Calculated properties

PBEsol on HSE06 geometries predicts that Na on In's site in bixbyite In2O3 (space group Ia-3) (charge -1, spin 1/2, on the In site with 6 O at a mean 2.18 Å, about C1 symmetry) (remark: this charge is never the stable one) has an integrated spin density summed over all In sites of -0.02 electrons, an integrated spin density summed over all Na sites of 0.00 electrons and an integrated spin density summed over all O sites of 1.01 electrons.